compound, space group, expt., method, result
InAlSe3, C2/m, -, MACE-MPA-0 (machine-learned potential), G_Hill 17.22 GPa; E_VRH 45.87 GPa
half-Heusler HfPdSn, -, -, optB88-vdW, G_Hill 54.70 GPa; E_VRH 142.5 GPa; elastic constant C11 178.5 GPa; elastic constant C12 90.86 GPa; elastic constant C44 63.45 GPa
TaPbS2, P63/mmc, -, DFT-LDA, G_Hill 30.69 GPa; E_VRH 82.48 GPa; elastic constant C11 178.8 GPa; elastic constant C12 56.27 GPa; elastic constant C13 27.74 GPa; elastic constant C33 210.7 GPa
t-tellurium, -, "shear modulus 16.7 GPa (polycrystal, 298 K), Young's modulus 41 GPa, C11 32.7 GPa (single crystal, 295 K, sound velocity), C12 9 GPa (single crystal, 293 K, ultrasonic), C13 25 GPa (trigonal, single crystal), C33 70 GPa (trigonal, single crystal)", DFT (PBEsol), G_Hill 23.48 GPa; E_VRH 58.03 GPa; elastic constant C11 53.89 GPa; elastic constant C12 13.13 GPa; elastic constant C13 33.77 GPa; elastic constant C33 88.43 GPa